Computed values

Formula  Symmetry  Functional  Result  experimental value
tetragonal NiO4TiZn  No. 91  r2SCAN+U  nearest neighbours (Ti–O) 1.90 Å; nearest neighbours (Zn–O) 1.95 Å; nearest neighbours (Ni–O) 2.06 Å  -
Tutton salt Tl2Mg(SeO4)2·6H2O  -  r2SCAN shifted to the HSE06 gap  refractive index at long wavelengths 1.68; electronic permittivity 2.81; refractive index at 589 nm 1.70; birefringence at long wavelengths 0.007; birefringence at 589 nm 0.007; Abbe number 39  refractive index = 1.6337 (at 589 nm, middle principal value), size of the birefringence = 0.0154 (monoclinic Tutton's salt, single crystal, at 589 nm)
RaPb2P2  R-3m  r2SCAN+rVV10  distance to the next valence band 1.11 eV  -
hexagonal Al3Hf3Pd2Rh  No. 189  r2SCAN  absorption of a small sphere in water (400 to 700 nm) 13 μm²/μm³; absorption of a small sphere in water (700 to 1350 nm) 4.5 μm²/μm³  -
tetragonal CoGaMg2Sr  No. 123  r2SCAN  states at the Fermi level 0.35 per eV per atom  -
orthorhombic GePSc2  No. 63  r2SCAN  elastic constant (C11) 177 GPa; elastic constant (C12) 48.4 GPa; elastic constant (C13) 75.3 GPa; elastic constant (C22) 201 GPa; elastic constant (C23) 32.6 GPa; elastic constant (C33) 183 GPa  -
BiCdSe2I  C2/m  r2SCAN+rVV10  hole mass (at 7° from c) 0.89 m_e; hole mass (along b) 0.91 m_e; hole mass (at 7° from the normal to the bc plane) 1.0 m_e  -
monoclinic Br6CeSc2  No. 12  r2SCAN+rVV10  electron mass within layers 1.3 m_e; electron density of states mass 2.5 m_e; effective density of conduction states at 300 K 9.6e+19 per cm³; distance to the next conduction band of its spin 0.06 eV; hole mass 10 m_e; hole mass within layers 7.6 m_e  -
tetragonal Au3Ge4La2Sc  No. 115  r2SCAN  quadrupole coupling size (Sc) 5.28 MHz; highest NQR line (Sc) 1.13 MHz  -
monoclinic CCaF  No. 12  r2SCAN  nearest neighbours (C–C) 1.25 Å; nearest neighbours (Ca–F) 2.35 Å  -
tetragonal AsCe4Te3  No. 139  r2SCAN+rVV10  formation energy -1.69 eV per atom  -
monoclinic CsGeScSe3  No. 11  r2SCAN+rVV10  hole mass (along b) 0.61 m_e; hole mass (at 2° from [101]) 0.85 m_e; hole mass (at 11° from [10−1]) 15 m_e  -